DFT results

At the r2SCAN+rVV10 level, Na_As (6-fold site) in arsenic triselenide [C2/m] (1 out of 12) shows a lattice parameter a of 13.60 angstrom, a cell parameter along the b axis of 3.690 angstrom, a c of 9.653 angstrom, a ⟨d⟩ from the doped site to its 6 NNs of 2.839 angstrom and a change in average atomic volume of -0.521 %.